{"compound": "Zr2TiSe6", "space_group": "C2/m", "system": "electrons", "method": "r2SCAN + SOC", "remark": "The undoped crystal's own electrons and holes change the coefficient by 10 μV/K or more up to 10¹⁹ per cm³ at 300 K, up to 10²⁰ at 600 K and up to 10²⁰ at 900 K, and the second set's often at heavier doping and lower temperature too. Those values, of which some even have their sign reversed, hang on the gap, and on giving electrons and holes the same relaxation time. r2SCAN usually makes a gap too narrow. HSE06 gives these bands a gap of 0.47 eV", "highest power factor over relaxation time (300 K) [×10¹⁰ W/(m K² s)]": 20, "highest power factor over relaxation time (600 K) [×10¹⁰ W/(m K² s)]": 43, "highest power factor over relaxation time (900 K) [×10¹⁰ W/(m K² s)]": 54}
{"compound": "Y2TeO6", "space_group": "#19", "system": "300 K", "method": "r²SCAN", "frequency below which heat is carried (50%) [cm-1]": 59, "frequency below which heat is carried (90%) [cm-1]": 117}
{"compound": "SmMgGa", "space_group": "P-62m", "system": "holes", "method": "HSE", "Seebeck coefficient at 300 K (doping 1e+18 per cm³) [μV/K]": -18, "Seebeck coefficient at 300 K (doping 1e+19 per cm³) [μV/K]": -18, "Seebeck coefficient at 300 K (doping 1e+20 per cm³) [μV/K]": -17, "Seebeck coefficient at 300 K (doping 1e+21 per cm³) [μV/K]": 16}
{"compound": "BaMnN3", "space_group": "#63", "method": "r²SCAN", "volume [Å³ per atom]": 15.0}